Computed values

With r2SCAN, we obtain for NbN (R-3m) a magnetic moment of 0.00 μ_B/atom.